First-principles data

According to ωB97M-V/SMD//B3LYP-D4, TS2, oxidation of Al-P by Br2 in water, cluster AlCl2(H2O)-PH2 (model of AlP) (3 further explicit waters, etchant at 1 mol/L, multistep oxidation; at this point: Al-P breaks) has a Al-P Wiberg bond order (bond to the leaving group) of 0.09, an intrinsic atomic orbital charge on the central Al of 1.23 e and an intrinsic atomic orbital charge on the leaving P of 0.28 e.
According to ωB97M-V/SMD//B3LYP-D4, the first transition state for Al–P bond cleavage in Al(OH)2(H2O)-PH2 (AlP cluster model) by HF in water (3 further explicit waters, etchant at 1 mol/L, a path on which the metal first binds the new group; at this point: Al-F forms and 3 H transfers) has a Al-P Wiberg bond order (bond to the leaving group) of 0.82, an intrinsic atomic orbital charge on the central Al of 1.32 e, an intrinsic atomic orbital charge on the leaving P of -0.37 e and a Al-F Wiberg bond order (forming bond) of 0.11.